First-principles data

formula & symmetry & case & theory & remark & result \\
\hline
Sc4CaSrO8 & F-43m, cubic & (110)-plane biaxial strain: +0.75% & PET-OMat-S (machine-learned potential) & - & energy relative to the unstrained structure 0.899 meV/atom; mean in-plane stress (negative in compression) 1.499 GPa \\
ZnMgSSe & R3m, rhombohedral & (10-10)-plane biaxial strain: -1.5% & PBEsol & - & energy relative to the unstrained structure 3.106 meV/atom; mean in-plane stress (negative in compression) -1.483 GPa \\
hexagonal cadmium(II) telluride & - & (11-20)-plane biaxial strain: -0.75% & PET-OMat-S (machine-learned potential) & - & energy relative to the unstrained structure 0.658 meV/atom; mean in-plane stress (negative in compression) -0.392 GPa \\
MnP-type NiSi & Pnma & -1% uniaxial strain along [100] & GFN1-xTB (tight binding) & doubtful: it relaxed to a cell whose proportions differ from the given one's by over 8% & energy relative to the unstrained structure 0.613 meV/atom; applied uniaxial stress (σ > 0 for tension) -0.719 GPa \\
kesterite ZnCu2GeTe4 & - & (001)-plane biaxial strain: -0.5% & PBEsol & - & energy relative to the unstrained structure 0.277 meV/atom; mean in-plane stress (negative in compression) -0.338 GPa \\
WMoPt4 & P4/mmm & +1.6% uniaxial strain along [001] & optB88-vdW & doubtful & energy relative to the unstrained structure 3.421 meV/atom \\
MnCrCaP2 & I-4m2, tetragonal & (100)-plane biaxial strain: -3% & PET-OMat-S (machine-learned potential) & - & energy relative to the unstrained structure 11.69 meV/atom; mean in-plane stress (negative in compression) -4.401 GPa \\
CsRbLi2I4 & Imm2 & +2% biaxial strain in the (100) plane, other dimensions held & r²SCAN & - & energy relative to the unstrained structure 2.889 meV/atom; mean in-plane stress (negative in compression) 0.531 GPa \\
Si6GeCSn4 & C2, monoclinic & (001)-plane biaxial strain: +1.2% & HISS & - & energy relative to the unstrained structure 3.055 meV/atom; mean in-plane stress (negative in compression) 1.821 GPa \\
SnGeSi6 & P-42m, tetragonal & +2.4% biaxial (001) strain at constant perpendicular cell length & PBEsol & - & energy relative to the unstrained structure 13.90 meV/atom; mean in-plane stress (negative in compression) 4.053 GPa \\
MgCa3O4 & Cmmm, orthorhombic & uniaxially strained by -0.8% along [001] & rigid-ion Morse (force field) & - & energy relative to the unstrained structure 0.364 meV/atom; applied uniaxial stress (σ > 0 for tension) -1.157 GPa \\
Sn2InAg & P4/mmm, tetragonal & applied [100]–[001] shear of +4.5% & PET-OMat-S (machine-learned potential) & - & energy relative to the unstrained structure 3.300 meV/atom; σ_shear 0.895 GPa \\
SiGe3 & R3m & +1.5% biaxial strain in the (0001) plane & r²SCAN & - & energy relative to the unstrained structure 5.791 meV/atom; mean in-plane stress (negative in compression) 2.724 GPa \\
SnGe5S2Te4 & Cm, monoclinic & uniaxially strained by -2% along [100] & PET-MAD-S 1.6 (machine-learned potential) & doubtful: the cells may differ in a second way, such as a distortion that only some of them made, so their differences needn't come from the stated change & energy relative to the unstrained structure -0.590 meV/atom; applied uniaxial stress (σ > 0 for tension) 2.068 GPa \\
zirconium oxide & P42/nmc, tetragonal & uniaxially strained by +1% along [100] & rigid-ion Morse (force field) & doubtful & energy relative to the unstrained structure 1.153 meV/atom; applied uniaxial stress (σ > 0 for tension) 3.319 GPa \\
BeMgZn2S4 & P-42m & -1.5% biaxial strain in the (100) plane & PBEsol & - & energy relative to the unstrained structure 2.548 meV/atom; mean in-plane stress (negative in compression) -1.489 GPa \\
β-cristobalite SiO2 & I-42d & +2% uniaxial strain along [110], other dimensions held & mBEEF & - & energy relative to the unstrained structure 0.926 meV/atom; applied uniaxial stress (σ > 0 for tension) 1.238 GPa \\
tetragonal zircon BiVO4 & I41/amd & +0.8% biaxial strain in the (001) plane & PBEsol & - & energy relative to the unstrained structure 1.029 meV/atom; mean in-plane stress (negative in compression) 1.417 GPa \\
SnCdSiO5 & C2/c, monoclinic & uniaxially strained by -1.6% along [001] & r²SCAN+SOC & - & energy relative to the unstrained structure 1.845 meV/atom; applied uniaxial stress (σ > 0 for tension) -3.055 GPa \\
CaNi4O8 & R-3m & +1.5% biaxial strain in the (0001) plane & SevenNet-l3i5 (machine-learned potential) & - & energy relative to the unstrained structure 3.537 meV/atom; mean in-plane stress (negative in compression) 3.054 GPa \\
LuScAu2O6 & P2/m & +3% biaxial strain in the (100) plane & r²SCAN+SOC & - & energy relative to the unstrained structure 25.80 meV/atom; mean in-plane stress (negative in compression) 9.846 GPa \\
Sn5S2Te3 & Cm, monoclinic & (001)-plane biaxial strain: -2% & r²SCAN & - & energy relative to the unstrained structure -2.836 meV/atom; mean in-plane stress (negative in compression) -0.901 GPa \\
NiAs-type magnesium telluride & - & (11-20)-plane biaxial strain: +3% & LDA & - & energy relative to the unstrained structure 12.99 meV/atom; mean in-plane stress (negative in compression) 2.643 GPa \\
Ca6ZrSe8 & Fm-3m & -0.75% biaxial strain in the (001) plane & PBEsol & - & energy relative to the unstrained structure 1.072 meV/atom; mean in-plane stress (negative in compression) -0.887 GPa \\
gray antimony (Sb) & - & (11-20)-plane biaxial strain: -1% & SevenNet-l3i5 (machine-learned potential) & - & energy relative to the unstrained structure 1.214 meV/atom; mean in-plane stress (negative in compression) -0.611 GPa \\
Hf2Ba3O7 & I4/mmm, tetragonal & (100)-plane biaxial strain: -1.5% & PBEsol & - & energy relative to the unstrained structure 6.817 meV/atom; mean in-plane stress (negative in compression) -4.838 GPa \\
AlInO3 & R3m, rhombohedral & (11-20)-plane biaxial strain: -1.2% & SevenNet-0+D3(BJ) (machine-learned potential) & - & energy relative to the unstrained structure 2.738 meV/atom; mean in-plane stress (negative in compression) -3.299 GPa \\
SnO & Pmn21 & +1.5% shear strain between [100] and [010] & LDA & - & energy relative to the unstrained structure 0.089 meV/atom; σ_shear 0.103 GPa \\
barium metagermanate & R-3, rhombohedral & +1% biaxial (11-20) strain at constant perpendicular cell length & PBEsol & - & energy relative to the unstrained structure 1.947 meV/atom; mean in-plane stress (negative in compression) 2.171 GPa \\
BSeCl & Amm2, orthorhombic & ε = +2% along [010], all other strain components zero & r²SCAN+D3(BJ) & - & energy relative to the unstrained structure 0.421 meV/atom; applied uniaxial stress (σ > 0 for tension) 0.266 GPa \\
aluminium antimonide & P63/mmc, hexagonal & (0001)-plane biaxial strain: -1% & HSEsol & doubtful & energy relative to the unstrained structure 1.979 meV/atom \\
Ag2HgSnS2Se2 & Fmm2 & +2.4% biaxial strain in the (001) plane & BEEF-vdW & - & energy relative to the unstrained structure 3.273 meV/atom; mean in-plane stress (negative in compression) 0.783 GPa \\